The neutral Va_Hg defect in cubic sodium barium mercury antimonide NaBaHgSb in F-43m, No. 216 (32-atom cell) was studied in DFT (r2SCAN), where its mean outward displacement of first-shell atoms from the defect site equals 0.003 Å and its largest displacement magnitude among host-lattice atoms equals 0.032 Å.
The O_F defect in rhombohedral KPF6 in R-3, No. 148 (8.33% O) was studied in DFT (PBEsol), where its total spin moment m_s of the cell equals 1 μ_B and its largest on-site spin moment equals 0.693 μ_B.